First-principles data

Ta3NbB4 (Pm-3m) was studied in LAK (remark: doubtful: it includes the strain energy of another functional's geometry), where its energy of mixing from TaB and NbB in the Fm-3m structure equals 0.915 meV/atom.
TaNb3B4 (Pm-3m) was studied in LAK (remark: doubtful: it includes the strain energy of another functional's geometry), where its energy of mixing from TaB and NbB in the Fm-3m structure equals 0.823 meV/atom.